InGaAl2N4 (space group P-6m2), at 6 GPa by PBEsol → mean electron effective mass 0.19 electron masses